First-principles data

* Ag solute atom at the [11̄0]-axis Σ3 symmetric tilt CSL boundary on the (112) plane of bcc Mo, one solute atom per 0.73 nm²: GGA-PBEsol (remark: only its sign in r2SCAN was checked against measurements) Rice-Wang change in work of separation per solute atom, solute at its most stable site on either fracture surface (negative if embrittling) -1.72 eV